| Crystal | Space group | System | Theory | Result |
|---|---|---|---|---|
| BaPdP | - | slab cut parallel to the (11-20) plane, approximately 8 Å thick, indexed in the ordered unit cell, with Ca on the outermost Ba sites | DFT (PBEsol) | average nearest-neighbour interatomic distance 2.555 Å; height difference Δz between the highest and lowest atoms 5.908 Å; nearest-neighbor distance between a substituted site and the rest of the film 3.043 Å |
| Sc4Rh3Cu | #123 | (110) slab, thickness t = 9.0 Å | r2SCAN meta-GGA | average nearest-neighbour interatomic distance 2.685 Å; height difference between the highest and lowest nuclei in the film 6.914 Å; shortest nearest-neighbor distance 2.625 Å |